Ba2MgAs2 (Cmc21), As vacancy, site 4a at 0 0.44 0.8
functional: r2SCAN+rVV10 with HSE06 band edges
free-to-bound emission linewidth at 300 K (electron capture in charge state +2): 0.26 eV

Mg4CdS5 (I-4m2), S on Cd's site
functional: r2SCAN with HSE06 band edges
zero-phonon line for hole capture in charge state -1: 2.27 eV
lattice relaxation energy for hole capture by the -1 charge state: 1.01 eV
average phonon energy ⟨ħω⟩ for hole trapping at a defect of charge -1: 24 meV
lower bound on the Huang–Rhys factor S for hole capture in charge state -1: 41.5
classical activation barrier to radiationless hole capture at a centre of charge -1: 0.40 eV
peak emission energy Eem for hole capture at charge -1 (if radiative): 1.27 eV

dolomite (CaMg(CO3)2), La atom occupying a Ca lattice site (La_{Ca})
functional: HSE06
remark: further charges may be stable
(+/−) level relative to the valence band maximum: 5.74 eV
(+/−) level's depth below the conduction band minimum: 1.47 eV

orthorhombic Y5Ge6(110) (Cmmm, no. 65), top layer Ge, then Y, Ge and Y
functional: r2SCAN
WF: 3.5 eV

triclinic Sb16Se21S3(1-11) (P-1, no. 2), top layer 4 Se, then 3 Se
functional: r2SCAN+rVV10
E_surf: 0.3 J/m^2

orthorhombic Cd2BeO3 (Cmc2_1, no. 36), Li atom occupying a Be lattice site (Li_{Be}), under the most favorable growth conditions for the defect
functional: r2SCAN with HSE06 band edges
defect formation energy at mid-gap: 1.43 eV

rhombohedral LiSr3RuO6(01-12) (R-3c, no. 167), top layer half a plane of LiSr, then O, from the bulk band edges
functional: r2SCAN
E_vac − E_CBM: 1.5 eV

trigonal InGeS3(0001) (P-31m, no. 162), top layer 3 S, then Ge, from the bulk band edges
functional: HSE06
E_vac − E_CBM: 4.7 eV

hexagonal YNi5(0001) (P6/mmm, no. 191), top layer YNi2, then 3 Ni and, on the other side, top layer 3 Ni, then YNi2
functional: r2SCAN
average surface energy of the two slab faces: 2.22 J/m^2
directionally averaged mean tensile surface stress f: 1.3 N/m

marcasite FeTe2 (Pnnm), As on Te's site, in the growth that favours it most
functional: r2SCAN with HSE06 band edges
formation energy at the VBM for charge state 0: 0.77 eV
formation energy at the VBM for charge state -1: 0.78 eV

monoclinic Ag3P11 (Cm, no. 8), neutral Ag vacancy (V_{Ag}), under Ag-rich growth conditions, 2a site at x = 0.29, y = 0, z = 0.03
functional: r2SCAN
E_form: 0.8 eV

orthorhombic Sc4ZrN5(001) (Immm, no. 71), top layer half a plane of ZrN, then ScN
functional: r2SCAN
mean in-plane tensile surface stress: 1.2 N/m